Simulation summary

Calculations on the (311) surface of fluorite-type PtIn2 (thickness t = 9.6 Å) with PET-OMat-S (machine-learned potential) yield a surface energy of 0.90 J/m2.

With SevenNet-0 (machine-learned potential), we obtain for the (100) surface of RbK2H2F (I4/mmm) (7.9 Å film) a surface energy of 0.34 J/m2.

With MACE-MPA-0 (machine-learned potential), we obtain for the (100) surface of RhNiP (#129) (thickness t = 5.2 Å) a surface energy of 1.65 J/m2.

Calculations on the (11-20) surface of YCuSi (#187) (thickness t = 16.3 Å) with PBEsol yield a surface energy of 1.81 J/m2.